Calculated properties

Calculations on Si on Al's site next to a vacancy of Al in wurtzite AlN (space group P63mc) (charge +1, spin 3/2, about C1 symmetry, nucleus: N with 3 Al at 1.87 to 1.89 Å, 3.52 Å from the atom with the most spin, mean of 2 alike) with PBEsol on HSE06 geometries (remark: the ground state is unsure) yield an isotropic hyperfine parameter A_iso of ¹⁴N of 6.62 MHz, a ¹⁴N anisotropic hyperfine constant b (A∥ = a + 2b) of 10.4 MHz, a ¹⁴N NQCC of 4.54 MHz and a Voronoi spin population of the atom of 0.700 electrons.